Computed values

[DFT (PBEsol)] rhombohedral ordered Ga0.5In0.5N in R-3m, no. 166 (remark: doubtful): average electronic part of the relative permittivity = 9.659, orientationally averaged refractive index in the long-wavelength limit = 3.108
[HSE06+D3(BJ)-ATM] monoclinic GaInSe3 in C2/m, no. 12 (remark: doubtful: the step to a band edge, which was taken from another method's bands, may not hold here): theoretical band gap = 0.00 eV
[DFT (PBE)] PbZn3Se2Te2 in Pm: crystal density = 5.787 g cm⁻³, average nearest-neighbor distance = 2.599 Å, cell parameter a = 7.275 Å, unit-cell parameter b = 4.303 Å, lattice constant c = 14.99 Å, conventional unit cell angle β = 93.25 degrees
[revPBE] hexagonal TiIn2MnO6 in P-6m2, no. 187, -2% uniaxial strain along [11-20]: total magnetic moment per atom = 0.39 μB/atom